Computed values

- GaAs, As$_{Ga}$–H$_{i}$ pair, charge 0, spin 1/2, about C3v symmetry, nucleus: As with 3 Ga at 2.45 to 2.46 Å and 1 As at 2.52 Å, with the most spin, mean of 3 alike: PBEsol on HSE06 geometries (remark: this charge is never the stable one) quadrupole coupling eQVzz/h of ⁷⁵As 89.6 MHz, net spin on the atom (in its Voronoi cell) 0.148 electrons